Simulation summary

Formula, Space group, Method, Average distance from Mo to its 14 nearest neighbors [Å], Average distance from Ta to its 14 nearest neighbors [Å]
Al2MoTa2W3, #6, r²SCAN, 2.925, 2.926